compound, system, method, defect formation energy without geometry optimisation [eV], net moment change [Bohr magnetons]
spinel zinc gallium oxide, "neutral V_Zn center, Zn-rich regime", r2SCAN, 7.72, 2
wolframite-type gallium orthoniobate, "neutral V_Ga center, Ga-rich regime", r2SCAN, 11.58, 1